DFT results

Within PET-OMat-S (machine-learned potential), In₃Ga₄N₃As₄ (space group R3m, rhombohedral) is found to have a B0 of 70 GPa.